Calculated properties

monoclinic MoIr$_{5}$ [C2/m, No. 12] | hybrid DFT (HSE06) | density of states within about 0.2 eV of the Fermi energy: 0.552 states/eV per atom
barium hexafluorotitanate, film, in (11$\bar{2}$0) orientation,, around 7 angstroms thick, outermost fluorine swapped out for hydrogen | hybrid DFT (HSE06) | calculated direct band gap: 4.354 eV
tetragonal SrMg$_{5}$ [P4/mmm, No. 123] | MGGAC (remark: doubtful) | density of states within about 0.4 eV of the Fermi energy: 0.388 states/eV per atom
orthorhombic YWN$_{2}$ [Pnma, No. 62] | DFT (PBEsol) | calculated highest occupied to lowest unoccupied eigenvalue gap: 0.000 eV
tetragonal Ca$_{2}$Pt$_{5}$P$_{2}$ [P4/mmm, No. 123], hafnium dopant on a calcium site (Hf$_{Ca}$) (16-fold site), 1-in-8 replacement | hybrid DFT (HSE06) | density of states within about 0.4 eV of the Fermi energy: 0.207 states/eV per atom
rhombohedral InSbSe$_{2}$ [R$\bar{3}$m, No. 166], arsenic dopant on a selenium site (As$_{Se}$), 1-in-14 replacement | PET-OMAD-S (machine-learned potential) | substitution energy: 0.4 eV
rhombohedral In$_{3}$Ga$_{3}$Se$_{8}$ [R$\bar{3}$m, No. 166], chlorine dopant on a selenium site (Cl$_{Se}$) (next to 2 Ga and 2 In), 1-in-16 replacement | optB88-vdW (remark: doubtful: it includes the strain energy of another functional's geometry) | substitution energy: -0.6 eV
purple gold (AuAl$_{2}$) | HSEsol+SOC | density of states within about 0.4 eV of the Fermi energy: 0.253 states/eV per atom
tetragonal MgNb$_{2}$Ir$_{2}$ [P4/mbm, No. 127], (100)-oriented surface, thickness t = 7.6 Å | r2SCAN+SOC | surface energy per unit area: 2.6 J m-2
AgPSe [Pnma] | DFT (r2SCAN) | V/N: 23 Å³/atom
triclinic YMnGeO$_{5}$ [P$\bar{1}$, No. 2], indium dopant on a germanium site (In$_{Ge}$), 1-in-4 replacement | DFT (r2SCAN) | net magnetic moment of the simulation cell (spin only): 1 μB | maximum local spin moment: 3.372 μB
trigonal InGa$_{3}$TeSe$_{3}$ [P3m1, No. 156], bismuth dopant on a tellurium site (Bi$_{Te}$), 1-in-4 replacement | HSEsol | calculated widest gap in the density of states around E$_{F}$: 0.318 eV | calculated highest occupied to lowest unoccupied eigenvalue gap: 0.000 eV
BaMnCoP2 [I-4m2] | SOGGA11 | V/N: 19 Å³/atom
monoclinic RbCaVI$_{4}$Cl$_{2}$ [C2, No. 5] | PET-OMat-S (machine-learned potential) | E$_{f}$: -1.5 eV per atom
tetragonal Co$_{4}$PdAl$_{5}$ [P4/mmm, No. 123], (101)-oriented surface, thickness t = 8.3 Å | hybrid DFT (HSE06) (remark: doubtful) | work function: 4.1 eV
tetragonal Ti$_{3}$TaRu$_{2}$ [P4/mmm, No. 123], (110)-oriented surface, thickness t = 6.5 Å | hybrid DFT (HSE06) | density of states within about 0.2 eV of the Fermi energy: 0.520 states/eV per atom
hexagonal Pd$_{6}$Ge$_{2}$As [P$\bar{6}$2m, No. 189], (10$\bar{1}$0)-oriented surface, thickness t = 11.9 Å | DFT (r2SCAN) | surface energy per unit area: 1.4 J m-2
tetragonal Nb$_{4}$Ru$_{5}$Zn [P4/mmm, No. 123], (110)-oriented surface, thickness t = 4.4 Å | r2SCAN+D3(BJ)-ATM (remark: doubtful) | density of states within about 0.2 eV of the Fermi energy: 0.798 states/eV per atom
tetragonal digallium pentatelluride [I4/m, No. 87], (101)-oriented surface, thickness t = 10.3 Å | DFT (PBEsol) | CBM depth below vacuum: 4.2 eV
In4GaAl3Sb8 [R3m], neutral Sb vacancy (next to 1 Ga and 3 In), 32-atom cell, from the pure elements | DFT (r2SCAN) | ΔE$_{f}$: 2.6 eV
BaSr2CrF8 [P-1], neutral Ba-on-Sr antisite, 36-atom cell | DFT (PBEsol) | calculated widest gap in the density of states around E$_{F}$: 1.942 eV | calculated highest occupied to lowest unoccupied eigenvalue gap: 1.942 eV
triclinic Hf$_{8}$C$_{3}$N$_{3}$ [P$\bar{1}$, No. 2], neutral missing hafnium atom (V$_{Hf}$) (site 2 of 5), periodic cell with 28 atoms | DFT (r2SCAN) | density of states within about 0.4 eV of the Fermi energy: 0.354 states/eV per atom
Ag2RhBr6 [P-31m], sheet, 2 layers | rVV10 | density of states within about 0.2 eV of the Fermi energy: 0.978 states/eV per atom
tetragonal Mg$_{3}$Y$_{4}$Ga [P4/mmm, No. 123], silver dopant on a magnesium site (Ag$_{Mg}$) (next to 6 Mg and 8 Y), 1-in-12 replacement | DFT (PBEsol) | substitution energy: -0.3 eV
monoclinic AgTeI [C2/m, No. 12], (110)-oriented surface, thickness t = 11.7 Å | TM | calculated bandgap: 0.0 eV
orthorhombic Sc$_{2}$CuAuGa$_{2}$ [Pmc2$_{1}$, No. 26] | DFT (LDA) (remark: doubtful: it includes the strain energy of another functional's geometry) | E$_{f}$: -0.7 eV per atom
hexagonal HfV$_{6}$Sn$_{6}$ [P6/mmm, No. 191], (10$\bar{1}$1)-oriented surface, thickness t = 12.4 Å | DFT (PBEsol) | work function: 4.4 eV
ZrCuAl2 [C2/m], Ti substituting for Zr (16-fold site), 1 in 9 | DFT (r2SCAN) | lattice constant a: 9.118 angstrom | b: 5.266 angstrom | c-axis length: 8.491 angstrom | average distance from the impurity site to the 16 nearest atoms: 3.057 angstrom | ΔV/V (per-atom volumes): -0.931 %
hexagonal NbPtCu [P$\bar{6}$m2, No. 187] | HSE12s | density of states within about 0.4 eV of the Fermi energy: 0.546 states/eV per atom
rhombohedral silver aluminium selenide [R$\bar{3}$m, No. 166], neutral missing selenium atom (V$_{Se}$), periodic cell with 28 atoms | DFT (r2SCAN) | average displacement of first-nearest-neighbor atoms away from the defect site: -0.374 angstrom | greatest distance moved by any host atom: 2.466 angstrom
orthorhombic Rb$_{2}$ZnGe [Cmcm, No. 63], (010)-oriented surface, thickness t = 7.8 Å | vdW-DF2 (remark: doubtful: it includes the strain energy of another functional's geometry) | surface energy per unit area: 0.5 J m-2
monoclinic InGa$_{5}$TeSe$_{2}$S$_{3}$ [Cm, No. 8] | rev-vdW-DF2 | E$_{f}$: -0.6 eV per atom